Calculated properties

[GGA-PBEsol] BaPb4Se5 (010) (Immm), d_slab = 6.2 Å: surface formation energy = 0.20 J/m2